Calculated properties

Within GLLB-SC, wurtzite beryllium sulfide ((0001) plane strained biaxially by -1%) is found to have a calculated smallest direct gap of 7.088 eV.

Within HSE06, YScAlN3 (P3m1) is found to have a calculated smallest direct gap of 2.646 eV.

YLaCN2O2 (P3m1) (pressurized to 20 GPa) was studied in HISS+SOC, where its calculated smallest direct gap equals 5.876 eV.

Sc3Ba3Ge2SbO14 (P321) was studied in DD-r2SCANH+SOC, where its calculated smallest direct gap equals 6.823 eV.

InGaMgSe2Te2 (C2) was studied in HISS, where its calculated smallest direct gap equals 2.264 eV.

BSeF (P3m1) was studied in HSE06+D3(BJ), where its calculated smallest direct gap equals 5.136 eV.

Within HSE06, YLiSe2 (P3m1) is found to have a calculated smallest direct gap of 3.770 eV and a hole mass (harmonic mean over directions) of 0.463 m_e.

Within HSE06, Cd2SSe (R3m) ((0001) plane strained biaxially by -1.5%) is found to have a calculated smallest direct gap of 1.616 eV.

Within r2SCAN+SOC, CdFr2H4 (I4/mmm) (in the unit cell of Fr2MgH4) is found to have a calculated smallest direct gap of 2.302 eV.

Within r2SCAN, CdZnHgMgTe4 (Cm) ((010) plane strained biaxially by -1%) is found to have a calculated smallest direct gap of 1.007 eV.

Within DSH, NiAs-type magnesium sulfide is found to have a calculated smallest direct gap of 5.206 eV.

Within PBEsol, NaZnSb (P63/mmc) is found to have a calculated smallest direct gap of 0.682 eV.

RbCsSbF5 (Amm2) (ε_biax = +1.6% in the (100) plane, all other strains zero) was studied in HSE06, where its calculated smallest direct gap equals 6.141 eV.

Within HSE06, AlY2ScN4 (P2/m) is found to have a calculated smallest direct gap of 1.286 eV.

Within RS-DDH, ZnMgSe2 (Pmn21) is found to have a calculated smallest direct gap of 3.246 eV.

Within HISS, HfAgPO5 (C2/c) is found to have a calculated smallest direct gap of 5.538 eV, a shear modulus (Hill average) of 46.21 GPa, a Young's modulus (Hill average) of 121.5 GPa, a Poisson's ratio (Hill average) of 0.314, a longitudinal speed of sound in a polycrystal of 5.213 km/s and a transverse speed of sound in a polycrystal of 2.714 km/s.